DFT results

| formula | space group | functional | average Bi-site bond length (4 nearest neighbors) [Å] |
|---|---|---|---|
| Be2Ge2P3Bi | C2, #5 | r²SCAN | 2.556 |